According to SevenNet-0 (machine-learned potential), monoclinic Hf3O2Sn (space group C2/m) has a volume of 15.8 Å³ per atom.

According to DFT-HSE06, Ag3YGa2Se6 (space group I-4) has a calculated band gap of 1.84 eV.

At the rev-vdW-DF2 level, trigonal FIrSe (space group P3m1) (lattice parameters set to IrSF values) shows an elastic constant C33 of 91.78 GPa, an elastic constant C44 of 35.57 GPa and a Poisson's ratio (Hill average) of 0.339.

According to PET-OMat-S (machine-learned potential), tetragonal CdPb6Se7 (space group I4/mmm) has a lowest optical phonon at the zone centre (negative if imaginary) of -54.66 cm⁻¹.

At the DFT-r2SCAN level, monoclinic MnO4Zr (space group P21/c) (P = 1.5 GPa) shows a net moment of 0.00 μB per atom.

According to DFT-PBEsol, monoclinic BeS3SeZn3 (space group Cm) (remark: without LO-TO splitting) has a top optical phonon of 522 cm⁻¹.

At the LDA (VWN) level, La3RuSn (space group Pm-3m) (at 4 GPa) shows a calculated band gap of 0.00 eV.

According to HSEsol, monoclinic GeO8Ti2Zr (space group Cm) (P = 10 GPa) has a calculated smallest direct gap of 4.582 eV.

According to r²SCAN+SOC, cubic Au2CuIn (space group Fm-3m) has a density of states within about 0.2 eV of the Fermi level of 0.257 states/eV per atom and a mean Fermi velocity of 13.63 10⁵ m/s.

At the r²SCAN+rVV10 level, Mg2GeSiO6 (space group Cc) (-2.4% uniaxial strain along [001]) shows a calculated band gap of 4.19 eV.

At the DFT-PBEsol level, rhombohedral BiCsSSe (space group R3m) (-1.6% (0001) biaxial strain) shows an energy relative to the unstrained cell of 3.282 meV/atom and a mean in-plane stress, positive in tension of -1.072 GPa.

According to rVV10, VHf2SeS5 (space group Cm) (at 2 GPa) has a volume of 20.7 Å³ per atom.

At the DFT-PBEsol level, tetragonal Ag2Cu2Ru3 (space group I4mm) shows a density of states within about 0.2 eV of the Fermi level of 0.962 states/eV per atom.

According to optB86b-vdW, W8Pt (space group I4/mmm) has a density of states within about 0.2 eV of the Fermi level of 0.804 states/eV per atom.

At the DFT-HSE06 level, hexagonal Co2Nb (space group P63/mmc) (-0.8% (0001) biaxial strain) shows a density of states within about 0.4 eV of the Fermi level of 0.483 states/eV per atom, a spin polarisation near the Fermi level of -7.71 % and a largest spin moment on one atom of 2.031 μB.

According to r²SCAN+D3(BJ), monoclinic GeS4Se4Sn3 (space group P2/m) has a hole mass (harmonic mean over directions) of 0.558 m_e.

According to DFT (LDA), monoclinic Cl3CsIIn2Tl (space group Cm) (remark: doubtful: it includes the strain energy of another functional's geometry) has an energy of formation of -1.11 eV per atom.

According to DFT-HSE06, orthorhombic CdO8SiZn5 (space group Immm) has a density of 6.208 g/cm³, a mean distance to the nearest neighbour of 1.984 Å, a lattice constant a of 5.974 Å, a lattice constant b of 6.187 Å, a lattice constant c of 8.617 Å and a mean distance from the Si site to its 6 nearest neighbours of 1.818 Å.

At the PET-MAD-S 1.6 (machine-learned potential) level, orthorhombic Mg2Se2Sn3Te3 (space group Immm) (-0.75% (001) biaxial strain) shows a volume of 27.8 Å³ per atom.

At the DFT-PBEsol level, hexagonal La2O3 (-2% [11-20] uniaxial strain) shows a calculated band gap of 3.68 eV. In the lab, unstrained La2O3 (P-3m1) shows a band gap of 5.5 eV.

At the HSE06+D3 level, monoclinic BrC3N (space group P21/m) shows a calculated smallest direct gap of 4.959 eV and a hole mass (harmonic mean over directions) of 1.643 m_e.

According to DFT-PBEsol, Li3VO4 (space group I4/mmm) has an energy of formation of -2.24 eV per atom.

According to SevenNet-0 (machine-learned potential), rhombohedral Al3Ga4P3Sb4 (space group R3m) (+1.6% (0001) biaxial strain) has an energy relative to the unstrained cell of 3.352 meV/atom and a mean in-plane stress, positive in tension of 1.287 GPa.

At the r²SCAN+D3(BJ) level, C9H3BCl4F2N2 (space group P-1) (at 1.5 GPa) shows a longest distance from N to its first shell of neighbours of 1.564 Å and a change in volume of -9.619 %.